1. monoclinic MgBiCsSe₃ in P2₁/m: r2SCAN+rVV10 magnetization M 0.00 μB/atom
2. trigonal RuAg₁₈N₆Se₅O₁₈ in P3: r2SCAN magnetization M 0.00 μB/atom
3. GeAs2Se4 in R-3m: r2SCAN+D4 magnetization M 0.00 μB/atom
4. orthorhombic GaLaBaO₄ in P2₁2₁2₁: r2SCAN magnetization M 0.00 μB/atom
5. Na2GeS3 in P21/c: HSE06 magnetization M 0.00 μB/atom
6. tetragonal Zn₂IrTi in I4/mmm: r2SCAN magnetization M 0.00 μB/atom
7. tetragonal GeMoO₄ in I4₁md: r2SCAN+U magnetization M 0.33 μB/atom
8. orthorhombic V₃In₁₂CuO₂₈ in Imm2: r2SCAN magnetization M 0.00 μB/atom
9. L12 Al₃Gd: r2SCAN magnetization M 0.00 μB/atom
10. monoclinic Pb₂Ca₃BaO₈ in Pm: r2SCAN magnetization M 0.00 μB/atom
11. SrMg5Ge2 in Immm: r2SCAN magnetization M 0.00 μB/atom
12. rhombohedral P₄O₉ in R3̄c: r2SCAN+rVV10 magnetization M 0.00 μB/atom
13. NiAs-type BiRh: r2SCAN+rVV10 magnetization M 0.00 μB/atom
14. D019 InNi₃: r2SCAN+rVV10 magnetization M 0.00 μB/atom
15. tetragonal Nb₉O₂₅As in I4̄: r2SCAN+rVV10 magnetization M 0.00 μB/atom
16. triclinic NbGa₇Cu₈O₁₆ in P1: r2SCAN magnetization M 0.00 μB/atom